{"compound": "HBr adsorbed on a bare TiC(100) slab", "system": "coverage 0.82 per nm², reacted: split into Br (on Ti) and H (on C), 1 Br-H bond opened", "method": "RPBE", "remark": "the same calculation in r2SCAN+rVV10 missed its lab check; other products may be lower", "reactive adsorption energy from the gas (negative if exothermic) [eV]": -1.23}
{"compound": "gas-phase formation of Ni(C2H5)Cl and Al(C2H5)2Cl from NiCl2 and Al(C2H5)3 via ligand exchange", "method": "CCSD(T)//ωB97X-D3(BJ)", "remark": "not checked against measurements; a large T1 diagnostic", "reaction enthalpy at 298 K [kJ/mol]": -88.9}